{"compound": "MoS2 nanosheet one layer thick, carrying 2.9 H adatoms per square nanometre", "system": "removal of one surface atom as H2S(g), surface area of 1.40 nm² per cell", "method": "HSE06//r²SCAN+rVV10", "remark": "not checked against measurements; an upper bound", "removal energy (at the easiest site found, with any ligands taken from the surface) [eV]": -2.97}